Calculated properties

We ran PBE+D3(BJ) on SnSSe in C2/m (-0.75% uniaxial strain along [010]) and found that its distance from Se to its farthest first-shell neighbor is 2.721 angstrom and its average transverse strain is 0.242 %.
When Mg3ZnO4 in C2/m is calculated with MACE-MPA-0 (machine-learned potential), the bulk modulus is 154 GPa.
When Pb2SSe in P4/mmm is calculated with PET-OMat-S (machine-learned potential), the volume is 28.6 Å³/atom.
We ran PBEsol on Ti2SrBaO6 in Cm (+3% shear strain between [100] and [010]) and found that its strain energy is 1.304 meV/atom and its shear stress is 1.357 GPa.